Simulation summary

hexagonal CdS / r²SCAN+SOC / thermopower of the undoped material at 900 K assuming DOS-proportional scattering: -910 μV/K
tetragonal AgCuSiTe₄Zn (#82) / r²SCAN+SOC (remark: The undoped crystal's own electrons and holes change the coefficient by 10 μV/K or more up to 10¹⁹ per cm³ at 600 K and up to 10¹⁹ at 900 K, and the second set's often at heavier doping and lower temperature too. Those values, of which some even have their sign reversed, hang on the gap, and on giving electrons and holes the same relaxation time. r2SCAN usually makes a gap too narrow. HSE06 gives these bands a gap of 0.79 eV) / thermopower of the undoped material at 300 K assuming DOS-proportional scattering: -332 μV/K / thermopower of the undoped material at 600 K assuming DOS-proportional scattering: -191 μV/K / thermopower of the undoped material at 900 K assuming DOS-proportional scattering: -149 μV/K
triclinic Bi₂O₅S (#1) / r²SCAN+SOC / thermopower of the undoped material at 900 K assuming DOS-proportional scattering: -299 μV/K
rhombohedral C (#166) / r²SCAN+SOC (remark: The undoped crystal's own electrons and holes change the coefficient by 10 μV/K or more up to 10²⁰ per cm³ at 300 K, up to 10²⁰ at 600 K and up to 10²⁰ at 900 K, and the second set's often at heavier doping and lower temperature too. Those values, of which some even have their sign reversed, hang on the overlap, and on giving electrons and holes the same relaxation time. r2SCAN can close a real gap. HSE06 gives these bands no gap) / thermopower of the undoped material at 300 K assuming DOS-proportional scattering: -27 μV/K / thermopower of the undoped material at 600 K assuming DOS-proportional scattering: -21 μV/K / thermopower of the undoped material at 900 K assuming DOS-proportional scattering: -14 μV/K
half-Heusler RhSnTa / HSE06+SOC / thermopower of the undoped material at 900 K assuming DOS-proportional scattering: -760 μV/K
monoclinic Br₄Nb (#12) / HSE06+SOC / thermopower of the undoped material at 900 K assuming DOS-proportional scattering: -897 μV/K
orthorhombic Bi₃InS₆ (#36) / r²SCAN+SOC (remark: The undoped crystal's own electrons and holes change the coefficient by 10 μV/K or more up to 10¹⁸ per cm³ at 900 K, and the second set's often at heavier doping and lower temperature too. Those values hang on the gap, and on giving electrons and holes the same relaxation time. r2SCAN usually makes a gap too narrow. HSE06 gives these bands a gap of 1.46 eV) / thermopower of the undoped material at 600 K assuming DOS-proportional scattering: -779 μV/K / thermopower of the undoped material at 900 K assuming DOS-proportional scattering: -533 μV/K
CdSiAsP (Cc) / HSE06+SOC / thermopower of the undoped material at 900 K assuming DOS-proportional scattering: -599 μV/K
hexagonal antiperovskite Ba₃BiN / r²SCAN+SOC (remark: The undoped crystal's own electrons and holes change the coefficient by 10 μV/K or more up to 10¹⁸ per cm³ at 900 K, and the second set's often at heavier doping and lower temperature too. Those values hang on the gap, and on giving electrons and holes the same relaxation time. r2SCAN usually makes a gap too narrow. HSE06 gives these bands a gap of 0.99 eV) / thermopower of the undoped material at 600 K assuming DOS-proportional scattering: 437 μV/K / thermopower of the undoped material at 900 K assuming DOS-proportional scattering: 306 μV/K
AuSbO3 (C2/m) / HSE06+SOC / thermopower of the undoped material at 300 K assuming DOS-proportional scattering: -628 μV/K / thermopower of the undoped material at 600 K assuming DOS-proportional scattering: -355 μV/K / thermopower of the undoped material at 900 K assuming DOS-proportional scattering: -265 μV/K
rhombohedral Bi₆GeSe₁₀ (#166) / r²SCAN+SOC (remark: The undoped crystal's own electrons and holes change the coefficient by 10 μV/K or more up to 10¹⁸ per cm³ at 300 K, up to 10¹⁹ at 600 K and up to 10²⁰ at 900 K, and the second set's often at heavier doping and lower temperature too. Those values, of which some even have their sign reversed, hang on the gap, and on giving electrons and holes the same relaxation time. r2SCAN usually makes a gap too narrow. HSE06 gives these bands a gap of 0.18 eV) / thermopower of the undoped material at 300 K assuming DOS-proportional scattering: -100 μV/K / thermopower of the undoped material at 600 K assuming DOS-proportional scattering: -94 μV/K / thermopower of the undoped material at 900 K assuming DOS-proportional scattering: -76 μV/K
CuPt-ordered As₂GaIn (#160) / HSE06+SOC / thermopower of the undoped material at 300 K assuming DOS-proportional scattering: -648 μV/K / thermopower of the undoped material at 600 K assuming DOS-proportional scattering: -318 μV/K / thermopower of the undoped material at 900 K assuming DOS-proportional scattering: -207 μV/K
orthorhombic AlBa₃Sb₃ (#64) / HSE06+SOC / thermopower of the undoped material at 600 K assuming DOS-proportional scattering: -310 μV/K / thermopower of the undoped material at 900 K assuming DOS-proportional scattering: -254 μV/K
monoclinic AsCd₂Ge₂P₃ (#5) / r²SCAN+SOC (remark: The undoped crystal's own electrons and holes change the coefficient by 10 μV/K or more up to 10¹⁸ per cm³ at 900 K, and the second set's often at heavier doping and lower temperature too. Those values hang on the gap, and on giving electrons and holes the same relaxation time. r2SCAN usually makes a gap too narrow. HSE06 gives these bands a gap of 1.34 eV) / thermopower of the undoped material at 600 K assuming DOS-proportional scattering: -781 μV/K / thermopower of the undoped material at 900 K assuming DOS-proportional scattering: -520 μV/K
hexagonal Li₂Sb (#190) / HSE06+SOC / thermopower of the undoped material at 300 K assuming DOS-proportional scattering: -38 μV/K / thermopower of the undoped material at 600 K assuming DOS-proportional scattering: -88 μV/K / thermopower of the undoped material at 900 K assuming DOS-proportional scattering: -96 μV/K
monoclinic O₆Re₂Sb (#15) / r²SCAN+SOC (remark: The undoped crystal's own electrons and holes change the coefficient by 10 μV/K or more up to 10²¹ per cm³ at 300 K, up to 10²¹ at 600 K and up to 10²¹ at 900 K, and the second set's often at heavier doping and lower temperature too. Those values, of which some even have their sign reversed, hang on the overlap, and on giving electrons and holes the same relaxation time. r2SCAN can close a real gap. HSE06 gives these bands no gap) / thermopower of the undoped material at 300 K assuming DOS-proportional scattering: 3 μV/K / thermopower of the undoped material at 600 K assuming DOS-proportional scattering: 6 μV/K / thermopower of the undoped material at 900 K assuming DOS-proportional scattering: 12 μV/K